Simulation summary

Q: What does r2SCAN meta-GGA give for Li4Pr3Ge4 (114) (#71)?
A: The work function is 3.49 eV.

Task: estimate the r2SCAN meta-GGA result for HfVIr (101) (#63).
Answer: work function 4.03 eV

Q: What does r2SCAN meta-GGA give for HfGe2 (001) (#63)?
A: The work function is 4.26 eV.

Q: What does r2SCAN meta-GGA give for LaNi3Ge2 (211) (#74) (spin-restricted)?
A: The work function is 3.83 eV.

Task: estimate the r2SCAN meta-GGA result for Lu2Ag2Sn (201) (#127).
Answer: work function 3.64 eV

Task: estimate the r2SCAN meta-GGA result for YRhCd2 (130) (#63).
Answer: work function 3.70 eV

Q: What does r2SCAN meta-GGA give for Zr5Sb3S (0001) (#193)?
A: The work function is 3.38 eV.

Q: What does r2SCAN+rVV10 give for the (0001) surface of Rh3Tl2S2 (R-3m)?
A: The work function is 4.75 eV.